First-principles data

formula; system; functional; remark; thermochemical onset at 0 K [eV]
electron-induced cleavage of a free BCl2(OH) molecule into neutral BCl2, the OH⁺ fragment ion and 2 outgoing electrons; -; CCSD(T)//ωB97X-D3(BJ); not checked against measurements; 19.22
CH3CFCH3⁻ + F dissociation channel of electron attachment to an isolated CH3CF2CH3 molecule; parent molecule: 2,2-difluoropropane; PBE0-D3(BJ)//ωB97X-D3(BJ); not checked against measurements; 5.07
gas-phase ion-pair formation e⁻ + AsCl2(NHMe) → AsCl(NHMe)⁺ + Cl⁻ + e⁻; -; CCSD(T)//ωB97X-D3(BJ); not checked against measurements; 6.80
the gas-phase dissociative electron attachment e⁻ + OsI4 → OsI3⁻ + I; -; r2SCAN-D4//ωB97X-D3(BJ); not checked against measurements; -0.63
gas-phase electron-impact dissociative ionization CClI + e⁻ → I⁺ + CCl + 2e⁻; -; PBE0-D3(BJ)//ωB97X-D3(BJ); -; 12.37
the gas-phase dissociative electron attachment e⁻ + SH(OEt) → SH⁻ + OEt; -; CCSD(T)//ωB97X-D3(BJ); "not checked against measurements; a structure keeps a stray imaginary mode"; 0.30
the gas-phase dissociative electron attachment e⁻ + Cu(acac)(SMe2) → Cu(acac)⁻ + Me2S; acac: acetylacetonato; ωB97M-V//ωB97X-D3(BJ); not checked against measurements; 0.96
dissociative electron attachment to gas-phase PbH2 yielding H⁻ and PbH; -; PBE0-D3(BJ)//ωB97X-D3(BJ); not checked against measurements; 1.51
the gas-phase dissociative ionization e⁻ + NbFCl → NbF + Cl⁺ + 2 e⁻; -; CCSD(T)//ωB97X-D3(BJ); not checked against measurements; 18.09
the gas-phase dissociative ionization e⁻ + CrO2H2 → CrO2H + H⁺ + 2 e⁻; -; PBE0-D3(BJ)//ωB97X-D3(BJ); "not checked against measurements; the double hybrid and the other functionals disagree"; 15.64
capture of a free electron by vapor-phase Fe(CO)3(PH3) with dissociation to Fe(CO)2(PH3)⁻ + CO; -; r2SCAN-D4//ωB97X-D3(BJ); "not checked against measurements; the double hybrid and the other functionals disagree; a ground state's spin is unsure"; 0.54
gas-phase dissociative ionization e⁻ + MoCl5(NHtBu) → MoCl5⁺ + NHtBu + 2 e⁻; -; PBE0-D3(BJ)//ωB97X-D3(BJ); "not checked against measurements; the neutral has a lower form"; 10.52
gas-phase electron-impact dissociative ionization e + InCl(OH)2 → InCl(OH)⁺ + OH + 2e; -; B2GP-PLYP-D3(BJ)//ωB97X-D3(BJ); not checked against measurements; 11.40
InHCl⁺ formation from gas-phase InHCl2 (e⁻ + InHCl2 → InHCl⁺ + Cl + 2e⁻); -; PBE0-D3(BJ)//ωB97X-D3(BJ); not checked against measurements; 11.26
gas-phase dissociative ionization e⁻ + Rh(Me-amd)(CO) → Rh(CO)⁺ + Me-amd + 2 e⁻; Me-amd: N,N'-dimethylacetamidinato; ωB97M-V//ωB97X-D3(BJ); not checked against measurements; 10.70
gas-phase dissociative ionization e⁻ + dmap → (CH3)2NCH2CHO + CH3⁺ + 2 e⁻; parent molecule: 1-dimethylamino-2-propoxyl radical; CCSD(T)//ωB97X-D3(BJ); not checked against measurements; 10.16